Simulation summary

At the DFT-PBEsol level, a (10-10)-oriented 6H-ZnS surface (No. 186) (slab thickness = 7.7 Å) shows a surface energy per unit area of 0.87 J/m2. At the DFT-PBE level, a (1 0 0)-oriented LaSi2TaO8 surface (No. 119) (slab thickness = 3.5 Å) shows a ⟨dNN⟩ of 1.734 Å, an extent of the slab's atomic coordinates along the surface normal of 2.610 Å and a shortest interatomic distance of 1.616 Å. According to hybrid DFT (HSE06), a (11-20)-oriented SrLi4CTe surface (No. 160) (slab thickness = 4.3 Å) (remark: doubtful: the cells may differ in a second way, such as a distortion that only some of them made, so their differences needn't come from the stated change) has a computed band gap of 0.86 eV. At the DFT-PBE level, Ga_{i}^{0} in Sr2In2GaPb (No. 156) (periodic cell with 24 atoms) shows an electronic density of states near the Fermi level (within about 0.4 eV) of 0.375 states/eV per atom. At the HSEsol level, a (1 0 0)-oriented YSc2In2N5 surface (No. 12) (slab thickness = 18.7 Å) shows a CBM depth below vacuum of 5.00 eV. According to DFT-PBEsol, a (110)-oriented film of CdTe (thickness ~9 Å, S replacing the outermost Te atoms) has a ⟨dNN⟩ of 2.580 Å, a distance between the outermost atomic planes of 6.430 Å and a substituent–host nearest-neighbor distance in the film of 2.496 Å. At the DFT (LDA) level, WIrO4 (P21/c) shows an electronic density of states near the Fermi level (within about 0.4 eV) of 0.412 states/eV per atom. At the DFT-PBEsol level, a (0 0 1)-oriented rock-salt GdN surface (slab thickness = 4.9 Å) shows an electronic density of states near the Fermi level (within about 0.2 eV) of 0.020 states/eV per atom, a spin polarization near EF of 91.35 % and a maximum site-projected spin moment of 6.797 Bohr magnetons.